Computed values

HfPtPdCu (I-4m2) (+2.4% biaxial strain in the (001) plane) was studied in HSE06 (remark: doubtful), where its E_strain equals 10.61 meV/atom.
Within PBEsol, SrCuSb (#187) (with the lattice vectors of SrPtSb) (remark: doubtful) is found to have a phonon-limited in-plane resistivity ρab at 300 K of 49.72 μΩ-cm, an e-ph resistivity at 300 K (I ∥ c) of 80.70 μΩ-cm, a total EPC strength λ of 0.144 and a mean free path of electrons at 300 K of 12.57 nm.
ordered BaS₀.₅Se₀.₅ (#166) was studied in PET-OMAD-S (machine-learned potential), where its elastic stiffness c44 equals 31.32 GPa, its VRH Poisson's ratio equals 0.271, its aggregate compressional wave velocity VP equals 3.834 km/s, its transverse elastic wave velocity in the polycrystal equals 2.149 km/s and its elastic-constant Debye temperature TD equals 220.7 K.
Within LDA, Sc₄Au₃In (#166) (+2% biaxial strain parallel to (101̄0)) is found to have a DOS within ~0.2 eV of EF of 0.868 states/eV per atom, an E_strain of 8.346 meV/atom and an average in-plane stress (tensile positive) of 3.373 GPa.